{"compound": "HfTiSi", "space_group": "No. 129", "method": "HSE06", "remark": "doubtful: it includes the strain energy of another functional's geometry", "E_f [eV per atom]": -0.79}
{"compound": "NaGaS2", "space_group": "No. 122", "method": "vdW-DF3-opt2", "E_f [eV per atom]": -1.05}
{"compound": "Rb4AuI2Cl", "space_group": "Imma", "method": "GGA-PBEsol", "E_f [eV per atom]": -1.31}
{"compound": "Mn2Co3NiAu2N", "space_group": "No. 42", "method": "GGA-PBEsol", "total magnetic moment per atom [μB per atom]": 1.10}
{"compound": "SrPtGe3", "space_group": "No. 107", "system": "ε_biax = -4.5% in the (001) plane", "method": "vdW-DF-cx", "electronic density of states near the Fermi level (within about 0.2 eV) [states/eV per atom]": 0.261}
{"compound": "NbMoCr2N2", "space_group": "P4mm", "method": "SevenNet-l3i5 (machine-learned potential)", "remark": "without LO-TO splitting", "highest optical phonon frequency at Γ [cm⁻¹]": 601}
{"compound": "PbReF6", "space_group": "R-3m", "method": "r²SCAN", "largest local spin magnetic moment μ_spin [μ_B]": 1.759}
{"compound": "GaSb4P2As3", "space_group": "No. 160", "method": "PET-OMat-S (machine-learned potential)", "E_f [eV per atom]": 0.08}